Simulation summary

| formula | case | method | remark | result |
|---|---|---|---|---|
| freestanding ZrO2 membrane with (100) faces and 8 cation layers, derived from the tetragonal P42/nmc polymorph | indexed on a 3.6 × 3.6 × 5.2 Å cell, with 5 H2O taken up on each face per 37 Å² cell | LDA on r²SCAN+rVV10 geometries | the same calculation in r2SCAN+rVV10 missed its lab check; rough, as the bare film leaves this phase | [E(slab + n H2O) − E(bare slab) − n E(H2O)]/n -1.362 eV |
| a free-standing (001) film of 8 cation layers cut from polar orthorhombic (Pca21) HfO2 | polar axis c, with 1 × (OH⁻ added on the positive face and H⁺ added on the negative face) per 26 Å² cell | r²SCAN+rVV10 | not checked against measurements; rough, as the bare film leaves this phase | E(products) − E(reactants) per pair of charges put on the faces when the bare slab takes up H2O -0.908 eV |
| a free-standing (001) film of 6 cation layers cut from polar orthorhombic (Pca21) Hf0.5Zr0.5O2 | polar axis c, Hf and Zr in alternate planes, with 1 × (Cl⁻ added on the positive face and H⁺ added on the negative face) per 26 Å² cell | PBEsol on r²SCAN+rVV10 geometries | not checked against measurements; rough, as the bare film leaves this phase | E(products) − E(reactants) per pair of charges put on the faces when the bare slab takes up HCl -1.470 eV |